When an In atom (bonded to 5 O; to 4 O without the defect; 2.91 Å from the defect) at an O vacancy holding two H (charge 0; as two H on metals; the missing O was bonded to 2 In and 1 Ga; nearest metals In at 2.0 Å, Ga at 2.0 Å, In at 2.9 Å, Ga at 3.6 Å and Ga at 3.9 Å) in glassy InGaZnO$_{4}$ is calculated with r²SCAN (remark: such values missed their lab check, which had only other elements; a learned potential made the glass; includes a lasting rearrangement of the glass), the ¹¹⁵In quadrupolar coupling constant C_Q is 269 MHz and the η (EFG) is 0.46.